DFT results

| Compound | System | Method | eQV_zz/h (⁶⁷Zn) [MHz] | Site spin magnetisation (Voronoi-cell integration) [electrons] |
|---|---|---|---|---|
| hexagonal gallium(III) nitride | Fe atom occupying a Ga lattice site complexed with a Zn atom occupying a Ga lattice site, charge -1, spin 5/2, about Cs symmetry, nucleus: Zn with 4 N at 2.02 to 2.03 Å, part of the defect, 3.17 Å from the atom with the most spin | r2SCAN on HSE06 geometries | 3.61 | 0.015 |